Q: What does PBEsol give for the band of the symmetric Si-O stretch of OH bonded to Si (one mode per cell) at the reacting site before the step O-H* + (O)2Hf(C5H5)(NMe2)* → (O)3Hf(C5H5)* + HNMe2 (earlier: HfCp(NMe2)3 binds at O-H and loses NMe2 as HNMe2, then the grafted group loses NMe2 as HNMe2 to another O-H) on OH-terminated amorphous SiO<sub>2</sub> (4.1 OH nm⁻²) (cell covering 1.5 square nanometres) (remark: one small patch, and a learned potential made the glass)?
A: The mean length of the stretching bonds is 1.640 Å.

Task: estimate the rev-vdW-DF2 result for the band of the S-H stretch of weakly hydrogen-bonded SH bonded to Ge (mixed with the S-H stretch of SH bonded to Ge; one mode per cell) at the reacting site before the step S-H* + Hf(NMe2)4 → S-Hf(NMe2)3* + HNMe2 on Ge(100)-(2×1) surface made up of H–Ge–Ge–SH dimers with all SH groups on one side of the row (cell covering 1.3 square nanometres).
Answer: mean length of the stretching bonds 1.361 Å

Q: What does PBEsol give for the band of the N-H stretch of NH bonded to two Si (one mode per cell) at the reacting site after the step N-H* + B2H6 → N-B2H5* + H2 on NH<sub>2</sub>/NH-terminated β-Si<sub>3</sub>N<sub>4</sub>(0001) (6.0 NH<sub>2</sub> nm⁻², 6.0 NH nm⁻²) (cell covering 1.5 square nanometres) (remark: the product may have lower forms)?
A: The mean length of the stretching bonds is 1.026 Å.

Q: What does PBEsol give for the band of the antisymmetric C-H stretch of CH3 bonded to C (the highest in wavenumber of 3 such; one mode per cell) at the reacting site after the step ZnEt2 → ZnEt* + Et* on Mo(110) (clean) (cell covering 1.1 square nanometres) (remark: the product may have lower forms)?
A: The mean length of the stretching bonds is 1.101 Å.

Task: estimate the rev-vdW-DF2 result for the band of the Zr-O stretch of O bonded to two Hf and Zr (mixed with the skeletal bend at Hf bonded to Cl and six O; one mode per cell) at the reacting site after the step O-H* + ZrCl4 → O-ZrCl3* + HCl on hydroxylated monoclinic HfO<sub>2</sub>(-111) with terminal and bridging OH densities of 2.3 and 2.3 nm⁻² respectively (cell covering 1.3 square nanometres) (remark: the product may have lower forms).
Answer: mean length of the stretching bonds 2.006 Å

Q: What does rev-vdW-DF2 give for the band of the Si-O stretch of OH bonded to Si (4 modes per cell) at the reacting site after the step O-H* + SiMe3(NMe2) → O-SiMe3* + HNMe2 on Si(111) with each topmost Si atom capped by a single OH group (cell covering 1.2 square nanometres) (remark: an idealized termination; the product may have lower forms)?
A: The mean length of the stretching bonds is 1.691 Å.

Q: What does r2SCAN+rVV10 give for the band of the In-O stretch of OH bonded to Ga and In (mixed with the bend of OH bonded to Ga and In; one mode per cell) at the reacting site before the step O-H* + O-AlCl2* → (O)2AlCl* + HCl (earlier: AlCl3 monomer binds at O-H and loses Cl as HCl) on amorphous InGaZnO4 with 6.9 OH per nm² (1.2 nm² cell) (remark: one small patch, and a learned potential made the glass; other bonds also changed, which the equation doesn't show)?
A: The mean length of the stretching bonds is 2.146 Å and the Cartesian force constant between the bond's two atoms (along the bond) is 7.2 eV/Å².

Q: What does PBEsol give for the band of the C-H stretch of CH bonded to two C and Ru (the lower in wavenumber of 2 such; 3 modes per cell) at the reacting site after the step Ru(chd)(CO)3 → Ru(chd)(CO)2* + CO (chd = 1,3-cyclohexadiene) on hydroxyl-terminated α-Al<sub>2</sub>O<sub>3</sub>(0001) (15.3 μ-OH/nm²) (cell covering 1.4 square nanometres) (remark: the product may have lower forms)?
A: The mean length of the stretching bonds is 1.099 Å.

Task: estimate the r2SCAN+rVV10 result for the band of the C-H stretch of CH3 bonded to N (mixed with the antisymmetric C-H stretch of CH3 bonded to N; the 2nd highest in wavenumber of 4 such; 2 modes per cell) at the reacting site after the step Hf(NMe2)4 → Hf(NMe2)3* + NMe2* on Ru(0001), with a quarter layer of O in hcp hollows (2×2) (1.0 nm² cell) (remark: the product may have lower forms).
Answer: mean length of the stretching bonds 1.101 Å, Cartesian force constant between the bond's two atoms (along the bond) 27.5 eV/Å² and share of the named motion in the band 66 %

Q: What does rev-vdW-DF2 give for the band of the Mo-O stretch of O bonded to Mo and Rh (one mode per cell) at the reacting site after the step MoO2Cl* → MoO2* + Cl* (earlier: MoO2Cl2 dissociates at its bond to Cl) on Rh(111) (clean) (cell covering 1.0 square nanometres) (remark: the product may have lower forms)?
A: The mean length of the stretching bonds is 1.799 Å.

Task: estimate the rev-vdW-DF2 result for the band of the Zn-S stretch of SH bonded to Hf and Zn (mixed with the antisymmetric Hf-Cl stretch of Cl bonded to Hf; 2 modes per cell) at the reacting site after the step S-H* + HfCl4 → S-HfCl3* + HCl on zincblende ZnS(110) surface with one H<sub>2</sub>S adsorbed per surface Zn atom and 1/3 of the molecules dissociated to SH + H (cell covering 1.2 square nanometres) (remark: the product may have lower forms).
Answer: mean length of the stretching bonds 2.324 Å